DFT results

We ran DD-PBE0 on HSE06 geometries on a nearest-neighbor S_As–Ga_As pair in zinc-blende GaAs (charge +1, spin 1, about Cs symmetry, nucleus: As with 4 Ga at 2.45 to 2.47 Å, 4.01 Å from the atom with the most spin, mean of 2 alike) (remark: the ground state is unsure) and found that its arsenic-75 quadrupolar coupling constant C_Q is 16.7 MHz and its Voronoi spin population of the atom is 0.063 electrons.